DFT results

rhombohedral SnSi₃ (R3m, #160), neutral tin monovacancy (VSn), Si-rich limit, 28-atom supercell by MACE-MPA-0 (machine-learned potential) => defect formation enthalpy ΔHf 2.23 eV
orthorhombic CsPbBr₃, (0 1 0)-oriented surface, 9.1 Å slab by DFT (r2SCAN) => theoretical min. direct gap 3.636 eV